Computed values

Calculations on the (311) surface of PdAgAu (Cmmm) with r²SCAN yield a specific surface energy of 1.11 J/m2.
Calculations on AuO<sub>2</sub>Rb (Pmmm) (temperature: 300) with r²SCAN yield a r2SCAN-BTE phonon thermal conductivity at 300 K, maximised over all directions of 28.22 W/mK, an average LTC at 300 K excluding isotope scattering, from r2SCAN Boltzmann transport calculations of 10.99 W/mK, a 4-phonon to total scattering rate ratio for heat-carrying modes (phonon BTE, r2SCAN, 300 K) of 17.6 %, a phonon mean free path at 50% cumulative lattice thermal conductivity at 300 K (BTE, r2SCAN) of 17.2 nm, an a-axis lattice thermal conductivity at 300 K (r2SCAN, phonon BTE) of 1.87 W/mK and a κ<sub>ph</sub>(300 K) parallel to b from the Peierls–Boltzmann equation at the r²SCAN level of 2.77 W/mK.
With r²SCAN, we obtain for Co<sub>6</sub>Ge<sub>6</sub>Mg (P-62m) a K<sub>0</sub> of 175 GPa.
Calculations on CoAlB4 (Cmmm) with r²SCAN yield a theoretical density of 4.40 g cm⁻³, an energy above the lowest-energy combination of other phases of 214 meV per atom, an E<sub>coh</sub> of 5.46 eV atom⁻¹ and a N(E<sub>F</sub>) of 0.26 per eV per atom.
With r²SCAN, we obtain for Sc31N32 (Pm-3m) an average volume per atom of 11.5 Å³ per atom.
With r²SCAN+rVV10, we obtain for AsIn<sub>5</sub>Se<sub>6</sub> (C2) a theoretical density of 5.37 g cm⁻³, an energy above the lowest-energy combination of other phases of 15 meV per atom and an E<sub>coh</sub> of 3.32 eV atom⁻¹.
With r²SCAN, we obtain for Al<sub>2</sub>As<sub>4</sub>MgSi (P-42m) an enthalpy of formation of -0.47 eV atom⁻¹.
Calculations on B<sub>2</sub>BeCN<sub>4</sub> (Pmn2<sub>1</sub>) with G0W0 from r²SCAN yield a minimum vertical band gap from one-shot GW with spin-orbit coupling of 7.98 eV and a theoretical E<sub>g</sub>,dir − E<sub>g</sub> (G0W0+SOC) of 0.37 eV.
With r²SCAN, we obtain for B<sub>8</sub>CrRu (Fdd2) an average volume per atom of 7.8 Å³ per atom.
With r²SCAN+rVV10, we obtain for Rb₂ErGaF₆ (Fm3̄m) (remark: 4f moments left out) a magnetic moment of 0.00 Bohr magnetons per atom.
Calculations on the (0001) face of In<sub>2</sub>SeTe<sub>3</sub>Y<sub>2</sub> (R3m) with r²SCAN (remark: may be polar) yield a specific surface energy of 0.39 J/m2.
Calculations on PbBi8Sb4As3 (R3m) with r²SCAN, intrinsic part, bands filled at 300 K yield a spin-Hall conductivity (SHC) at the r²SCAN level of 471 ħ/e S/cm and a σ<sub>SH</sub> (r2SCAN, spin ∥ spin current) of 388 ħ/e S/cm.
Calculations on the (100) Tc₂GaAlSi₂ surface (C2, monoclinic) with r²SCAN yield a workfunction of 4.59 eV.
With r²SCAN, we obtain for tricopper antimonide (Cu<sub>3</sub>Sb) (P6<sub>3</sub>/mmc) a magnetic moment of 0.00 Bohr magnetons per atom.
With r²SCAN, we obtain for Al<sub>3</sub>Co (P6<sub>3</sub>/mmc) a magnetic moment of 0.00 Bohr magnetons per atom.
Calculations on BaMgMoO<sub>6</sub>Sr (F-43m) with r²SCAN yield a magnetic moment of 0.00 Bohr magnetons per atom.
Calculations on the (111) face of Hf<sub>3</sub>N<sub>4</sub>O<sub>2</sub>Ti (Ibca) with r²SCAN yield a specific surface energy of 1.27 J/m2.
Calculations on Al<sub>4</sub>Zn (I4/m) with r²SCAN yield an enthalpy of formation of 0.03 eV atom⁻¹.
With r²SCAN with the gap of HSE06, with independent particles, we obtain for Bi2O2Te (I4/mmm) an extinction coefficient k of the film at 365 nm of 2.23 and a film RI at 365 nm of 3.77.
Calculations on Hg2AsI (I-42d) with HSE06+D3 yield a theoretical direct band gap of 0.64 eV, a theoretical SOC-corrected band gap of 0.48 eV, a theoretical density of 7.59 g cm⁻³ and an energy above the lowest-energy combination of other phases of 64 meV per atom.
Calculations on GdInO<sub>6</sub>W (Pna2<sub>1</sub>) with r²SCAN yield a theoretical density of 8.04 g cm⁻³, an energy above the lowest-energy combination of other phases of 1 meV per atom and an E<sub>coh</sub> of 6.16 eV atom⁻¹.
Calculations on lonsdaleite silicon (carriers: holes) with PBEsol, with HSE06's band energies yield an acoustic-phonon share of the inverse hole mobility 1/μ<sub>h</sub> (nearest 5%) of 35 % and a m*<sub>DOS</sub>,h (HSE06 bands) of 0.45 m_e.
Calculations on AsAu<sub>4</sub>Ba<sub>8</sub>P<sub>3</sub> (Pm-3m) (temperature: 600, bands: hse06, carriers: holes, doping: 19) with derived from AMSET without the carriers' screening of phonons (r²SCAN's bands fitted to HSE06's, with spin-orbit coupling), and from the phonons' Boltzmann equation (r²SCAN+rVV10) yield a maximum p-type thermoelectric figure of merit at 600 K (κ<sub>L</sub> scaled from 300 K) of 1.81.
With r²SCAN+rVV10, we obtain for NaPSn (P6<sub>3</sub>mc) a theoretical density of 3.80 g cm⁻³, an energy above the lowest-energy combination of other phases of -40 meV per atom and an E<sub>coh</sub> of 3.11 eV atom⁻¹.